DFT results

Calculations on SrZn2GaGe (space group I4mm) with HSE06 hybrid DFT yield a lowest optical phonon at the zone centre (negative if imaginary) of 72.94 cm⁻¹.
Calculations on Pd2AuIn (space group P4/mmm) with GGA-PBEsol yield an elastic constant C33 of 220.3 GPa, an elastic constant C44 of 84.89 GPa, a Drude plasma energy (mean over directions) of 3.933 eV, a Drude plasma energy (in the basal plane) of 3.594 eV, a Drude plasma energy (along c) of 4.534 eV and a resistivity times mean free path, ρλ (mean over directions) of 24.92 10⁻¹⁶ Ω m².